Calculations on NbRh₂Zn (#139) ([001]–[110] shear strain: +3.6%) with r2SCAN yield a density of electronic states g(E) within roughly 0.2 eV on either side of the Fermi level of 0.355 states/eV per atom, a ⟨vF⟩ of 5.825 10⁵ m/s, a total energy per atom referenced to zero strain of 6.426 meV/atom and a shear stress component of 3.888 GPa. Calculations on MgHgZn₃Se₅ (#44) with HSE06 yield a crystal density of 5.433 g/cm³, an avg. NN distance rNN of 2.506 angstrom, an a-axis lattice constant of 4.120 angstrom, a length of lattice vector b of 4.120 angstrom, a length of lattice vector c of 29.38 angstrom and a ⟨d⟩ from the Hg site to its 4 NNs of 2.653 angstrom. With LDA, we obtain for ReFeCoGe (F-43m) a density of electronic states g(E) within roughly 0.2 eV on either side of the Fermi level of 1.373 states/eV per atom, a ⟨vF⟩ of 1.921 10⁵ m/s, a spin polarization around the Fermi energy of -14.49 % and a maximum atom-resolved spin moment of 1.260 μ_B. With r2SCAN, we obtain for Ti₂PtCuAl₂ (#187) (-0.8% [11̄00] uniaxial strain) an a-axis lattice constant of 4.322 angstrom, a length of lattice vector c of 5.500 angstrom, a crystal density of 7.580 g/cm³, an avg. NN distance rNN of 2.575 angstrom, a smallest first-neighbour distance of aluminum of 2.492 angstrom and a d_max from Al to its first coordination shell of 2.863 angstrom. With HSE06, we obtain for La₃O₈ (#189) (remark: doubtful: this method may have relaxed the cell to another structure than the given one) a density of electronic states g(E) within roughly 0.4 eV on either side of the Fermi level of 0.386 states/eV per atom. Calculations on LiScTi₂O₆ (#146) with r2SCAN+rVV10 yield a conduction-band effective mass of 1.64 mₑ. With MS-B86bl, we obtain for Gd₂Mn₂O₇ (#12) (-3.6% [100] uniaxial strain) a theoretical band-gap energy of 0.00 eV. With PBEsol+DMFT, we obtain for TaCo4Ge6 (I-42m) a highest long-lived on-site d-electron moment in the paramagnetic (PM) phase of 0.108 μ_B, a highest instantaneous on-site magnetic moment of the d electrons of 1.345 μ_B and a m*/m_band of 1.183.